DFT results

C_O near the a-Al2O3/a-InGa3Zn2O8 interface, 1.8 Å deep in a-InGa3Zn2O8, measured from interface 1 | DFT-r2SCAN (remark: one site in one model; one charge is only metastable; the glass itself may hold the carrier; includes a wider rearrangement of the stack; an unsure charge correction; the same calculation in HSE06 missed its lab check) | trap energy ET − EV for the +4/+2 transition, with respect to the a-InGa3Zn2O8 valence band: 1.88 eV
IrSi (iridium monosilicide) in Pnma, no. 62, vanadium interstitial defect | PBEsol on r2SCAN geometries (remark: not checked against measurements) | V defect formation energy (reference: elemental bulk V): 1.84 eV
clean (110) face of GaSb, reaction Bi(CH3)3(g) → Bi(CH3)2* + CH3* (dissociative adsorption; Bi(CH3)2 goes to the Sb atom and CH3 to the Ga atom) at two bonded surface atoms (bare Ga and bare Sb), 1.58 nm² simulation cell | r2SCAN+rVV10 | d(Bi–Sb) at the TS (bond formed): 3.45 Å | d(C–Ga) at the TS (bond formed): 2.08 Å | R(Bi-C) in the transition-state geometry, bond broken: 3.01 Å | lower bound on the imaginary frequency of the transition state: 89 cm-1
ordered Hf0.5Zr0.5O2 in Pc, no. 7, complex formed by substitutional nitrogen on the oxygen site and substitutional tantalum on the hafnium site, polar orthorhombic phase, Hf and Zr in alternate (001) planes, charge +1, spin 1/2, on the O site with 2 Hf and 1 Zr at a mean 2.11 Å, about C1 symmetry, nucleus: O with 1 Ta at 2.15 Å, 2 Zr at 2.17 to 2.31 Å, 1 Hf at 2.18 Å and 1 O at 2.46 Å, 2.63 Å from the atom with the most spin | DFT-HSE06 (remark: this charge is never the stable one) | ¹⁷O isotropic hyperfine coupling constant: -19.1 MHz | anisotropic ¹⁷O hyperfine coupling constant b (A∥ = a + 2b): -7.55 MHz | ¹⁷O quadrupole coupling constant: -2.63 MHz | η: 0.37 | net unpaired spin inside the atomic Voronoi polyhedron: 0.044 electrons | spin-up minus spin-down s occupation in the atom's PAW sphere: 0.002 electrons
α-cristobalite SiO2(101) with a single-silanol density of 4.9 nm⁻², reaction O-H* + Al2Me6 → O-Al2Me5* + CH4 (first ligand exchange), computational cell spanning 1.63 nm^2 | RPBE//r2SCAN+rVV10 (remark: r2SCAN+rVV10 missed its lab check on barriers) | energy barrier relative to the adsorbed reactants: 0.84 eV | ETS relative to the separated reactants: 1.15 eV | reverse activation energy relative to the adsorbed products: 2.41 eV | overall barrier for reaction and desorption, taken as the largest uphill energy difference from any earlier to any later state: 1.15 eV
As dangling bond backed by one each of As, Ga and In, with a SH group added, near the interface of Al2O3 on As-terminated In0.5Ga0.5As(001), depth 0.9 Å in the In0.5Ga0.5As, upper As-terminated (001) face against Al2O3, interface 1 | HISS (remark: one site in one model; shallow levels aren't counted; a lower structure may be missing; the passivant also bonds to other atoms) | equilibrium defect charge state across the full band gap of In0.5Ga0.5As: 0.00 e
amorphous oxide with a metal composition of In:Ga:Zn = 1:1:4, O atom (bonded to 1 In and 2 Ga; 2.86 Å from the defect) at an O vacancy with one H 3.0 Å away (charge -1; as H on metal; the missing O was bonded to 1 In and 2 Zn; the metals nearest to the vacant site are In at 1.5 Å, Zn at 1.7 Å, Zn at 2.6 Å, Ga at 3.1 Å and Zn at 3.1 Å) | DFT-r2SCAN (remark: such values missed their lab check; a learned potential made the glass; metals trap two of the electrons, and in HSE06 such forms are almost never as stable as charge +1) | ¹⁷O quadrupole coupling C_Q (eQV_zz/h): 4.86 MHz | quadrupole asymmetry parameter η: 0.60
amorphous oxide with a metal composition of In:Ga:Zn = 1:4:1, In atom (bonded to 6 O at 2.12 to 2.34 Å), quenched structure 3, no defects | LAK on r2SCAN geometries (remark: such values missed their lab check, which had only other elements; a learned potential made the glass) | C_Q(¹¹⁵In): 175 MHz
oxygen interstitial close to the amorphous HfO2/amorphous In2O3 interface, 2.3 Å deep in the a-In2O3 layer measured from interface 2, with bonds to 1 In and 1 O when charged +2, and to 3 In when charged -2 | TASK (remark: one site in one model; the glass itself may hold the carrier; not converged with the cell's size; the same calculation in HSE06 missed its lab check) | trap energy ET − EV for the +2/+1 transition, with respect to the a-In2O3 valence band: 0.35 eV | trap energy ET − EV for the +1/0 transition, with respect to the a-In2O3 valence band: 0.61 eV
GaN (P63mc) with Zr on 2.78% of the Ga sites (1.2×10²¹ cm⁻³), periodic array of neutral dopants, at the undoped r2SCAN lattice, no spin-orbit coupling | HSE06 on r2SCAN geometries (remark: this method missed its lab check) | ΔEBM (pristine host, rigid-band model, equal electron density): 1.528 eV | optical mass for the same number of electrons added to the frozen bands of the undoped host: 0.446 m_e | bare plasma energy for the same number of electrons in the rigid bands of the undoped host: 1.94 eV
[Cr(C3H2O4)(H2O)4]^+ + C3H2O4^2- = [Cr(C3H2O4)2(H2O)2]^- + 2 H2O (aqueous), ligand, in any protonation state: malonate | r2SCAN-D4/SMD//B3LYP-D4 with 12 explicit outer waters (remark: the same calculation in ωB97M-V/SMD missed its lab check; the method's mean absolute error on like measurements is 2.9 log units) | log₁₀ K_bind (25 °C): 5.3
ordered Ga0.75Al0.25P in P-43m, no. 215, substitutional silver on the gallium site, ordered alloy | DFT-HSE06 | PL FWHM (300 K, electron capture, initial charge -1): 0.24 eV
rutile SnO2 in P42/mnm, Zn on Sn's site, net spin 3 μB at charge +1 and 2 μB at charge 0 | DD-r2SCAN (remark: the same atoms are lower as another defect; such values missed their lab check) | vertical transition energy for radiative electron capture, initial charge state +1: 1.54 eV | vertical defect-to-conduction-band transition energy, initial charge 0: 3.97 eV | vertical optical transition energy for hole ionization at q = +1: 2.45 eV
MoBr4 adsorbed on Si-terminated tetragonal MoSi2(112) precovered with 8.1 Cl per nm², 1.24 nm² cell | RPBE//rev-vdW-DF2 (remark: the same calculation in rev-vdW-DF2 missed its lab check on clean surfaces; the surface itself rearranges; it may split as it lands; the layer has a lower arrangement that the search missed; may include a further rebuilding of the surface; it binds differently on the clean surface) | shift in adsorption energy vs. the clean surface (positive if weaker): 2.12 eV
Co(Me-amd)2 adsorbed on Si-terminated CoSi2(111) precovered with 6.1 Co per nm², 1.49 nm² cell, Me-amd: N,N'-dimethylacetamidinate | rev-vdW-DF2 | longest C–C bond in the adsorbed species: 1.50 Å
orthorhombic (oIII, Pca2_1) ZrO2 with 1.56% of its oxygen sites left vacant without charge compensation, (001) thin film, ε_biaxial = +2%, Zr32O63 supercell, coherent switching by interchange of the polar and spacer layers | DFT-PBEsol (remark: not checked against measurements) | polarization switching barrier: 27.1 meV per formula unit | relative energy of the reversed state (initial state = 0, dopants not redistributed): 8.7 meV per formula unit | Ps along c (ΔP/2): 47.6 μC/cm2